Simulation summary

## LaIrPN in P4/nmm
r2SCAN results
average Bader charge of La: 1.73 e
average Bader charge of Ir: -0.51 e
average Bader charge of P: 0.77 e
average Bader charge of N: -1.99 e

## Cu₂MnSiTe₄ in I4̄2m
r2SCAN+rVV10 results
average Bader charge of Cu: 0.20 e
average Bader charge of Mn: 0.95 e
average Bader charge of Si: 0.80 e
average Bader charge of Te: -0.54 e

## TaNb₂Mo₂ in Cmcm
r2SCAN results
average Bader charge of Ta: 0.38 e
average Bader charge of Nb: 0.42 e
average Bader charge of Mo: -0.61 e

## Ho₃NTe₃ in P2₁/c
r2SCAN+rVV10 results
average Bader charge of Ho: 1.84 e
average Bader charge of N: -1.80 e
average Bader charge of Te: -1.24 e

## MgSb in Pnma
r2SCAN+rVV10 results
average Bader charge of Mg: 1.57 e
average Bader charge of Sb: -1.57 e

## CoNi₂Rh in Ama2
r2SCAN results
average Bader charge of Co: 0.28 e
average Bader charge of Ni: 0.04 e
average Bader charge of Rh: -0.36 e

## Bi₃Te₂Se in P3̄m1
r2SCAN+rVV10 results
average Bader charge of Bi: 0.60 e
average Bader charge of Te: -0.57 e
average Bader charge of Se: -0.65 e

## CsNaThBr₆ in P3̄1c
r2SCAN+rVV10 results
average Bader charge of Cs: 0.87 e
average Bader charge of Na: 0.88 e
average Bader charge of Th: 2.47 e
average Bader charge of Br: -0.70 e